Simulation summary

r²SCAN+rVV10 gives a C atom (in C2H7HfO2; bonded to 3 H and O; one of 2 alike) of the adsorbed product of the step O-Hf(OMe)3* → O-HfH(OMe)2* + H2C=O (earlier: Hf(OMe)4 monomer binds at O-H and loses OMe as MeOH) on low-cristobalite SiO2 (101) facet terminated by single silanols at 4.9/nm² (surface coverage 0.61 nm⁻²) (remark: the product may have lower forms) an interatomic distance between bonded C and H atoms of 1.09 Å, an interatomic distance between bonded C and O atoms of 1.43 Å and a height relative to the topmost heavy atom of the surface before adsorption of 2.2 Å.